First-principles data

Q: What does r2SCAN meta-GGA give for AuNa₅O₂Se (space group P4/mmm)?
A: The distance to the convex hull is 0.0 meV atom⁻¹, the cohesive energy is 3.13 eV atom⁻¹, the crystal density is 3.92 g/cm^3 and the formation energy per atom including spin-orbit coupling is -1.235 eV atom⁻¹.

Task: estimate the r²SCAN+U result for TlU(AsO4)2 (space group P-3m1).
Answer: unsigned on-site spin magnetic moment (U, w/ SOC) 0.82 μB and total spin magnetic moment with spin-orbit coupling 0.93 μB per formula unit

Task: estimate the r2SCAN meta-GGA result for Re₃La₂B₇ (space group Pcca).
Answer: imaginary part of the interband dielectric function at 3 eV 15 and imaginary part of the interband dielectric function at 5 eV 11

Q: What does r2SCAN meta-GGA give for Ir₃Co₃V₂ (space group Pmmm)?
A: The EFG tensor eigenvalue V_zz for V is 1.04 ×10²¹ V/m², the EFG asymmetry (V) is 0.97, the magnitude of e²qQ/h at the V site is 1.31 MHz and the highest V NQR frequency is 0.252 MHz.